DFT results

bcc Cr(110)/cubic MgAl₂O₄(110) junction; r²SCAN+rVV10 (remark: this method failed a lab check: work of separation); ideal work of separation (W_sep): 1.86 J/m^2
Ir(111)/Ca-terminated CaSnO₃(010) interface; r²SCAN+rVV10 with HSE06 band edges; electron barrier height: 0.88 eV
cubic Ba₃SnO(110)/rhombohedral double perovskite Ba₂BiSbO₆(101̄4) junction; r²SCAN+rVV10 (remark: this method failed a lab check: work of separation); ideal work of separation (W_sep): 1.17 J/m^2
cubic Mg₂Sn(110)/β-ZrMo₂O₈(001) heterojunction; r²SCAN+rVV10 with HSE06 band edges; valence band offset ΔE_v (positive if lower in ZrMo₂O₈): 3.99 eV; conduction band offset ΔE_c (positive if lower in ZrMo₂O₈): -0.29 eV